Calculated properties

formula; symmetry; functional; result
C10H18AgN3O6; P-1; r2SCAN+rVV10; "stiffness coefficient c44 6.6 GPa; stiffness coefficient c55 6.2 GPa; stiffness coefficient c66 9.4 GPa; stiffness coefficient c14 1.2 GPa; stiffness coefficient c15 1.6 GPa; stiffness coefficient c16 1.1 GPa"
C₇H₁₄Cl₂N₄O₂Zn; P1̄, triclinic; r2SCAN+rVV10; "stiffness coefficient c11 25.3 GPa; stiffness coefficient c12 10.7 GPa; stiffness coefficient c13 3.0 GPa; stiffness coefficient c22 16.7 GPa; stiffness coefficient c23 7.4 GPa; stiffness coefficient c33 24.3 GPa"